Computed values

We ran r2SCAN meta-GGA on half-Heusler SnAuY in F4̄3m, No. 216 (remark: signs depend on the cell's orientation) and found that its piezoelectric charge constant (d14) is 7.9 pC/N.